Calculated properties

orthorhombic indium antimonate (InSbO4) (P2_12_12, No. 18) was studied in r2SCANh, where its calculated direct band gap equals 2.65 eV and its ρ_calc equals 7.00 g cm⁻³. When InSbO4 (tetragonal, P42/mnm) is measured, the density is 6.89 g/cm³ (calculated from lattice parameters).